crystal & symmetry & system & functional & calculated bandgap [eV] \\
\hline
CsSrSb & P4/nmm, #129 & - & HSE06 & 1.97 \\
ZnTa$_{2}$N$_{4}$ & Fd$\bar{3}$m, #227 & - & r2SCAN & 0.56 \\
MgZnMo$_{2}$N$_{4}$ & R3m, #160 & - & HSE06 & 0.55 \\
KCu$_{2}$F$_{6}$ & Ima2, #46 & - & HSE06 & 0.00 \\
Li$_{8}$Mn$_{3}$Ge$_{4}$O$_{15}$ & Cm, #8 & - & r²SCAN+U & 1.63 \\
Be$_{11}$CN$_{6}$ & R3, #146 & - & r2SCAN & 3.50 \\
YRhSe$_{3}$ & Pnma, #62 & spin-unpolarized & r²SCAN+rVV10 & 0.43 \\
MgTa$_{2}$N$_{4}$ & P6$_{3}$mc, #186 & - & r2SCAN & 1.85 \\